Computed values

1. phosphorus-containing Σ = 3 (111)[1-10] symmetrical tilt (coherent twin) boundary in face-centred cubic Cu, replacing Cu, 3.01 solute atoms per nm²: LAK + Landauer transport (remark: the same calculation in r2SCAN missed its lab check on pure metals' clean boundaries; the solute hardly binds there; the solute's site lies off the boundary plane; may not be converged) change in specific resistance relative to the clean grain boundary 0.23 fΩ m², RA product 0.255 fΩ m², mean reflection coefficient for electrons 22.2 %, area-normalized Landauer conductance 0.8677 ×10¹⁵ S/m²
2. Si-doped Σ7 (0001) twist grain boundary of hcp Ru, replacing Ru, 2.26 solute atoms per nm²: LAK + Landauer transport (remark: the same calculation in r2SCAN missed its lab check on pure metals' clean boundaries; the solute changed the boundary's structure; may not be converged) change in specific resistance relative to the clean grain boundary 0.029 fΩ m², RA product 0.662 fΩ m², mean reflection coefficient for electrons 52.9 %, area-normalized Landauer conductance 0.7983 ×10¹⁵ S/m²
3. interstitial O at the asymmetric 61.9° grain boundary (1 -5 5)/(-7 -1 1) (Σ17) in bcc Mo, site ranked 1 of 60 from the most stable by a learned potential, 0.71 solute atoms per nm²: r2SCAN + Landauer transport (remark: this method missed its lab check on pure metals' clean boundaries; the solute changed the boundary's structure) change in specific resistance relative to the clean grain boundary 0.093 fΩ m², RA product 1.04 fΩ m², ⟨R⟩ for electrons impinging from the (1 -5 5) grain 54.4 %, ⟨R⟩ for electrons impinging from the (-7 -1 1) grain 56.9 %, area-normalized Landauer conductance 0.5330 ×10¹⁵ S/m²